Calculated properties

[PBE+D3(BJ)] WSTe (P-6m2), (0001) biaxial strain, ε = +1.2%: strain normal to the (0001) plane = -0.428 %
[PBE+D3(BJ)] Mo3ReS6Se2 (P3m1), (0001) biaxial strain, ε = +1.5%: strain normal to the (0001) plane = -0.845 %
[PBE+D3(BJ)] Ti2VS4Se2 (P3m1), (0001) biaxial strain, ε = -3%: strain normal to the (0001) plane = 2.329 %
[GGA-PBEsol] Hf4WC5 (hafnium tungsten carbide) (R-3m), (0001) biaxial strain, ε = -1%: strain normal to the (0001) plane = 0.619 %
[GGA-PBEsol] CdHgZr2S6 (cadmium mercury zirconium sulfide) (R32), (0001) biaxial strain, ε = -1.6%: strain normal to the (0001) plane = 2.212 %
[GGA-PBEsol] BaNiSe2 (barium nickel selenide) (R-3m), (0001) biaxial strain, ε = +1%: strain normal to the (0001) plane = -1.015 %
[GGA-PBEsol] GaIn6P7 (gallium indium phosphide) (R3m), (0001) biaxial strain, ε = -2.4%: strain normal to the (0001) plane = 1.475 %
[GGA-PBE] YCo3B2 (yttrium cobalt boride) (P6/mmm), (0001) biaxial strain, ε = +3%: strain normal to the (0001) plane = -3.019 %
[GGA-PBEsol] Rb6AuCuO2 (P-6m2), +3.6% biaxial strain in the (0001) plane: strain normal to the (0001) plane = -0.288 %
[GGA-PBEsol] KInS2 (potassium indium sulfide) (R-3m), (0001) biaxial strain, ε = +0.75%: strain normal to the (0001) plane = -0.517 %
[PBE+D3(BJ)] 2H beta-GaSe, (0001) biaxial strain, ε = -2.4%: strain normal to the (0001) plane = 1.253 %
[GGA-PBEsol] Ti5CN4 (R-3m), +2% biaxial strain in the (0001) plane: strain normal to the (0001) plane = -1.292 %